First-principles data

Ba2LaO6Ru (R-3), uniaxial [1-100] strain of -0.8% / PBEsol+SOC / net magnetic moment μ 0.30 μB/atom
CoMg5S6 (C2/m) / HSE12s / net magnetic moment μ 0.25 μB/atom
AlCoRu (Cmcm) / LDA / net magnetic moment μ 0.56 μB/atom
V2MoO6 (P-31m) / WC / net magnetic moment μ 0.41 μB/atom